DFT results

monoclinic hafnium dioxide, Li on the Hf site, spin-polarized, total moment 3 μB at charge state +2 and 2 μB at charge state +1
functional: DD-r2SCAN
remark: the same atoms are lower as another defect; the spin is unsure; the host also self-traps holes; from an extrapolated curve; such barriers missed their lab check, and real ones can be far lower
classical hole capture barrier at charge +1 from the configuration coordinate diagram: 0.04 eV
Marcus barrier for valence-band hole capture by the +1 charge state: 0.05 eV